Simulation summary

compound, symmetry, case, theory, elastic Debye temperature [K]
rhombohedral Al₄C₃, -, at 15 gigapascals, DFT-PBEsol, 944.0
MoCo₂Ag, #123, -, DFT-PBEsol, 398.1
ordered Mg₀.₅Zn₀.₅Te, #115, "(001) biaxial strain, ε = -1.5%", DFT-PBEsol, 195.8
LiPN₂, #122, -, DFT-PBEsol, 906.9